Simulation summary

PBEsol run on NaCl-type tin arsenide, pressure: 4 GPa finished: incompressibility = 92 GPa
SevenNet-l3i5 (machine-learned potential) run on Ti4CoIrAl4 (P-1, no. 2) finished: incompressibility = 141 GPa
PBEsol run on Cs2TaOF5 (I4mm, no. 107) finished: incompressibility = 14 GPa
MACE-MPA-0 (machine-learned potential) run on YPt2Ag3 (Imm2, no. 44) finished: incompressibility = 117 GPa
PET-OMAD-S (machine-learned potential) run on LiZrRhGe (F-43m) finished: incompressibility = 140 GPa
MACE-MPA-0 (machine-learned potential) run on BaFeRhP2 (I-4m2, no. 119) finished: incompressibility = 77 GPa
PBEsol run on Ti6Cd2Cu (Fmmm, no. 69) finished: incompressibility = 109 GPa
PBEsol run on cadmium diarsenide (I4_122, no. 98), pressure: 3 GPa finished: incompressibility = 60 GPa